First-principles data

Within PBEsol, Ba2AlNbO6 (space group Fm-3m) is found to have a V/N of 12 Å³/atom. CuBO2 (space group C2/m) was studied in N12, where its V/N equals 11 Å³/atom. SrIrF6 (space group R-3) was studied in HISS, where its V/N equals 20 Å³/atom. Ba3HfTiSnO9 (space group P3m1) was studied in PBEsol, where its V/N equals 14 Å³/atom.